* matlockite-type BaFCl (space group P4/nmm): GLLB-SC hole effective mass mh* harmonically averaged over directions 1.937 m₀
* YBiV2O8 (space group I-4m2), (110) in-plane biaxial strain of +3%, no out-of-plane cell relaxation: DFT (PBEsol) average nearest-neighbor distance 1.840 angstrom, shortest V nearest-neighbour distance 1.726 angstrom, longest V bond length in the first coordination shell 1.732 angstrom
* HgMn2O4 (space group C2/c): WC electron effective mass m* 0.43 m₀
* TiMoN (space group Imma): DFT (PBEsol) density of electronic states g(E) within roughly 0.2 eV on either side of the Fermi level 0.608 states/eV per atom
* LiNiRhF6 (space group P42nm): PBE+U unit cell dimension a 4.705 angstrom, length of lattice vector c 9.298 angstrom
* CaTaNb2O6 (space group Amm2): DFT-LDA (remark: doubtful) density of electronic states g(E) within roughly 0.2 eV on either side of the Fermi level 0.314 states/eV per atom
* SnSi5 (space group P31m): DFT (PBE) compression modulus 76 GPa
* CuGe2N3 (space group Cmc21), biaxially strained by -0.8% in the (001) plane: PET-MAD-S 1.6 (machine-learned potential) V/N 11.0 Å^3/atom